Q: What does r2SCAN+rVV10 with HSE06 band edges give for Ba2Nb5O9(001) [P4/mmm] deposited on lithium peroxide (10-10) [P6_3/mmc] (remark: this method failed a lab check: a barrier's change between two metals on one substrate)?
A: The φ_Bn is 3.25 eV and the φ_Bp is 1.11 eV.

Q: What does r2SCAN+rVV10 give for I41/amd MoB(001) on I4/mmm SnF4(001) (remark: this method failed a lab check: work of separation)?
A: The work of interfacial separation is 0.816 J/m^2.

Q: What does HSE06+SOC give for the In0.125Ga0.875As0.25Sb0.75–Al0.6875Ga0.3125As0.125Sb0.875 heterointerface, coherently strained to (001)-oriented InAs?
A: The CBO (Al0.6875Ga0.3125As0.125Sb0.875 relative to In0.125Ga0.875As0.25Sb0.75) is 0.782 eV, the VBO (In0.125Ga0.875As0.25Sb0.75 relative to Al0.6875Ga0.3125As0.125Sb0.875) is 0.283 eV, the theoretical energy gap of In0.125Ga0.875As0.25Sb0.75 is 0.344 eV and the theoretical energy gap of Al0.6875Ga0.3125As0.125Sb0.875 is 1.41 eV.

Q: What does r2SCAN+rVV10 with HSE06 band edges give for P63/mmc Ti2AlN(0001) on Pca21 HfO2(100) (remark: this method failed a lab check: a barrier's change between two metals on one substrate)?
A: The φ_Bn is 1.19 eV and the φ_Bp is 4.85 eV.